formula; space group; case; functional; result
Ag2MnGaSe4; No. 42; -; HSE06; maximum local spin moment 4.317 μB
UO2Br; No. 63; +2.4% [100] uniaxial strain, lateral dimensions fixed; rVV10; "maximum local spin moment 0.887 μB; total energy per atom referenced to zero strain 12.22 meV per atom; uniaxial tensile stress (negative in compression) 7.459 GPa"